First-principles data

When GaPt4Si3 (Pm) is calculated with DFT (r2SCAN), the states at Fermi level with spin-orbit coupling is 0.21 per eV per atom.

We ran DFT (r2SCAN) on LaMg2CuAu4 (R-3m) and found that its states at Fermi level with spin-orbit coupling is 0.43 per eV per atom.

We ran DFT (r2SCAN) on Sn2Al3CrY3 (P-62m) and found that its states at Fermi level with spin-orbit coupling is 0.24 per eV per atom.

We ran DFT (r2SCAN) on Co3IrSi2 (Pmc21) and found that its states at Fermi level with spin-orbit coupling is 0.49 per eV per atom and its cohesive energy with spin-orbit coupling is 5.29 eV/atom.